According to r2SCAN on HSE06 geometries, In on Zr's site in monoclinic ZrO2 [P21/c] (charge +1, spin 1, about C1 symmetry, nucleus: O with 3 Zr at 2.04 to 2.22 Å, 2.84 Å from the atom with the most spin) (remark: a lower, rearranged state exists; in a test radical the isotropic part was over 25% off the all-electron value) has a ¹⁷O Fermi contact term of -4.00 MHz and an axial component of the ¹⁷O hyperfine tensor, (A∥ − A_iso)/2 of -3.99 MHz. At the DD-PBE0 on HSE06 geometries level, a complex of zinc replacing gallium and nitrogen replacing oxygen in monoclinic Ga2O3 (charge +2, spin 1, on the Ga site with 4 O at a mean 1.84 Å and the O site with 3 Ga at a mean 1.91 Å, about C1 symmetry, nucleus: O with 1 N at 1.27 Å and 1 Ga at 2.05 Å, 1.27 Å from the atom with the most spin) (remark: the ground state is unsure) shows a ¹⁷O Fermi contact term of -22.0 MHz, an axial component of the ¹⁷O hyperfine tensor, (A∥ − A_iso)/2 of 19.4 MHz, an electric quadrupole interaction constant eQV_zz/h of O-17 of -8.53 MHz and a Voronoi spin population of the atom of 0.427 electrons. At the r2SCAN on HSE06 geometries level, mercury replacing aluminum in α-Al2O3 (charge +2, spin 1/2, about C1 symmetry, nucleus: O with 3 Al at 1.89 to 2.02 Å and 1 Hg at 2.00 Å, 2.82 Å from the atom with the most spin) (remark: in a test radical the isotropic part was over 25% off the all-electron value) shows a ¹⁷O Fermi contact term of -10.5 MHz and an axial component of the ¹⁷O hyperfine tensor, (A∥ − A_iso)/2 of -7.53 MHz. At the r2SCAN on HSE06 geometries level, a complex of tantalum replacing hafnium and lanthanum replacing hafnium in m-HfO2 (charge -1, spin 1/2, about C1 symmetry, nucleus: O with 1 Hf at 2.01 Å, 1 Ta at 2.02 Å and 1 La at 2.40 Å, 2.02 Å from the atom with the most spin) (remark: in a test radical the isotropic part was over 25% off the all-electron value) shows a ¹⁷O Fermi contact term of 0.87 MHz and an axial component of the ¹⁷O hyperfine tensor, (A∥ − A_iso)/2 of -3.27 MHz. According to HSE06, a complex of nitrogen replacing oxygen and aluminum replacing hafnium in ordered Hf0.5Zr0.5O2 [Pc] (polar orthorhombic phase, Hf and Zr in alternate (001) planes, charge +3, spin 1/2, on the O site with 2 Hf and 1 Zr at a mean 2.11 Å, about C1 symmetry, nucleus: O with 1 N at 1.34 Å and 2 Zr at 2.22 to 2.32 Å, 1.34 Å from the atom with the most spin) has a ¹⁷O Fermi contact term of -12.5 MHz, an axial component of the ¹⁷O hyperfine tensor, (A∥ − A_iso)/2 of -22.6 MHz, an electric quadrupole interaction constant eQV_zz/h of O-17 of -13.0 MHz, an asymmetry parameter η of 0.53, a Voronoi spin population of the atom of 0.121 electrons and a s-orbital spin population in the atom's PAW sphere of 0.002 electrons. At the r2SCAN on HSE06 geometries level, a complex of nitrogen replacing oxygen and nitrogen replacing oxygen in anatase TiO2 [I4_1/amd] (charge +1, spin 1/2, about Cs symmetry, nucleus: O with 3 Ti at 1.92 to 1.99 Å, 2.9 Å from the atom with the most spin, mean of 2 alike) (remark: this charge is never the stable one; in a test radical the isotropic part was over 25% off the all-electron value) shows a ¹⁷O Fermi contact term of -4.22 MHz and an axial component of the ¹⁷O hyperfine tensor, (A∥ − A_iso)/2 of -2.58 MHz. At the DD-PBE0 on HSE06 geometries level, a complex of fluorine replacing oxygen and boron replacing magnesium in MgO (charge -1, spin 1/2, about Cs symmetry, nucleus: O with 5 Mg at 1.95 to 2.06 Å, 2.56 Å from the atom with the most spin, mean of 2 alike) shows a ¹⁷O Fermi contact term of -19.6 MHz, an axial component of the ¹⁷O hyperfine tensor, (A∥ − A_iso)/2 of -3.26 MHz, an electric quadrupole interaction constant eQV_zz/h of O-17 of 1.49 MHz and a Voronoi spin population of the atom of 0.025 electrons. At the PBEsol on HSE06 geometries level, N on O's site next to N on O's site in cubic Y2O3 [Ia-3] (charge +3, spin 1/2, about C1 symmetry, nucleus: O with 4 Y at 2.27 to 2.33 Å, 2.96 Å from the atom with the most spin) shows a ¹⁷O Fermi contact term of -1.64 MHz, an axial component of the ¹⁷O hyperfine tensor, (A∥ − A_iso)/2 of -1.30 MHz, an electric quadrupole interaction constant eQV_zz/h of O-17 of 1.16 MHz and a Voronoi spin population of the atom of 0.008 electrons. According to r2SCAN on HSE06 geometries, a complex of nitrogen replacing oxygen and hafnium replacing lanthanum in A-type La2O3 (charge +1, spin 1/2, on the O site with 6 La at a mean 2.73 Å, about C1 symmetry, nucleus: O with 1 Hf at 2.12 Å and 3 La at 2.47 to 2.58 Å, 2.63 Å from the atom with the most spin) (remark: this charge is never the stable one; in a test radical the isotropic part was over 25% off the all-electron value) has a ¹⁷O Fermi contact term of -25.7 MHz and an axial component of the ¹⁷O hyperfine tensor, (A∥ − A_iso)/2 of -13.7 MHz.